DFT results

crystal, system, functional, remark, log10 of the rate constant for desorption in s⁻¹ at 200 °C, log10 of the rate constant for desorption in s⁻¹ at 300 °C, log10 of the rate constant for desorption in s⁻¹ at 400 °C
N₂H₄ adsorbed on the Mo(110) surface, -, detailed balance with unit sticking on rev-vdW-DF2, this method missed its lab check on binding energies, -0.6, 2.5, 4.6
CH3CH2CH2CH3 adsorbed on Co/Si-terminated CoSi(100), -, detailed balance with unit sticking on r2SCAN+rVV10//rev-vdW-DF2, the same calculation in rev-vdW-DF2 missed its lab check on binding energies; the slab's lower magnetic state isn't used, 9.3, 10.4, 11.1
Cu(dmap)2 adsorbed on Cu(111), dmap: 1-dimethylamino-2-propoxide, detailed balance with unit sticking on optB88-vdW//rev-vdW-DF2, the same calculation in rev-vdW-DF2 missed its lab check on binding energies, -8.2, -3.6, -0.4
CH₃CCH adsorbed on the N/Ti-terminated TiN(100) surface, -, detailed balance with unit sticking on optB88-vdW//rev-vdW-DF2, the same calculation in rev-vdW-DF2 missed its lab check on binding energies, 11.4, 12.4, 13.0
ScI₃ surface species on ScSi(010) with Sc and Si in the topmost layer (axis lengths c < a < b), -, detailed balance with unit sticking on optB88-vdW//rev-vdW-DF2, the same calculation in rev-vdW-DF2 missed its lab check on binding energies, -27.5, -19.7, -14.2
Rh(cod)Cp adsorbed on Rh(111), "cod: 1,5-cyclooctadiene", detailed balance with unit sticking on rev-vdW-DF2, this method missed its lab check on binding energies, 1.6, 4.4, 6.3
AlH₂Cl adsorbed on the Al/Ir-terminated IrAl(110) surface, -, detailed balance with unit sticking on rev-vdW-DF2, this method missed its lab check on binding energies; a bond is so stretched that an adsorbate may be little more than its pieces, -21.0, -14.5, -10.0
"SiH₃I/C49-TiSi₂(021) (Si-terminated, a < c < b)", -, detailed balance with unit sticking on r2SCAN+rVV10//rev-vdW-DF2, "the same calculation in rev-vdW-DF2 missed its lab check on binding energies; some starts fell apart, so it may be short-lived", 12.8, 13.4, 13.7
CH₂NH adsorbed on the Ru(101̄1) surface, -, detailed balance with unit sticking on RPBE//rev-vdW-DF2, the same calculation in rev-vdW-DF2 missed its lab check on binding energies, 2.5, 5.2, 7.0
CH₃N(CH₃)CHCH₂ adsorbed on the Al/Ni-terminated NiAl(110) surface, -, detailed balance with unit sticking on optB88-vdW//rev-vdW-DF2, the same calculation in rev-vdW-DF2 missed its lab check on binding energies, 9.6, 11.1, 12.2
AlCpCl2 adsorbed on Al-terminated Al3Ti(110), -, detailed balance with unit sticking on r2SCAN+rVV10//rev-vdW-DF2, the same calculation in rev-vdW-DF2 missed its lab check on binding energies, -4.5, -0.7, 2.0
surface-bound AlH(CH₃)Br on aluminum-terminated Al₃Ta(110), -, detailed balance with unit sticking on RPBE//rev-vdW-DF2, the same calculation in rev-vdW-DF2 missed its lab check on binding energies, 3.9, 6.2, 7.9
SiF3N(CH3)2 adsorbed on Si-terminated NbSi2(10-12), -, detailed balance with unit sticking on optB88-vdW//rev-vdW-DF2, the same calculation in rev-vdW-DF2 missed its lab check on binding energies, 11.0, 12.0, 12.7
SiH₃CH₃ adsorbed on the Si/Ti-terminated Ti₅Si₃(0001) surface, -, detailed balance with unit sticking on rev-vdW-DF2, this method missed its lab check on binding energies; the program warned about an electronic state, -9.1, -4.6, -1.4
cyclo[CH(SiI3)CHCHCHCH] adsorbed on Si-terminated TiSi(210) (axes b < c < a), -, detailed balance with unit sticking on rev-vdW-DF2, this method missed its lab check on binding energies, -4.5, -0.7, 2.1
Al(C2H5)F2 adsorbed on Al/Rh-terminated RhAl(110), -, detailed balance with unit sticking on RPBE//rev-vdW-DF2, the same calculation in rev-vdW-DF2 missed its lab check on binding energies, 7.2, 9.1, 10.3